First-principles data

crystal  symmetry  case  method  separation of the ruthenium–aluminum neighbours most extended by the load when sheared to 17.5% strain [Å]  separation of the ruthenium–aluminum neighbours most extended by the load when sheared to 21% strain [Å]
tetragonal Ru2Al3  I4/mmm  Os2Al3-type crystal, [100] shear loading on (010), cell otherwise free to relax  r2SCAN meta-GGA  2.713  2.760